First-principles data

When a substrate-free HfO2 film 5 cation layers thick, cut parallel to the (211) plane of the antipolar Pbca crystal (10.0 × 5.2 × 5.0 Å cell setting, +3% equibiaxial strain, adsorbate-free) is calculated with r2SCAN+rVV10 (remark: not checked against measurements; it may have no barrier to the lower form; only metastable), the surface stress along the cell's 7.47 Å edge (positive if tensile) is 0.50 N/m, the surface stress perpendicular to the cell's 7.47 Å edge (positive if tensile) is -0.56 N/m and the magnitude of the shear surface stress along the cell's 7.47 Å edge is 1.47 N/m.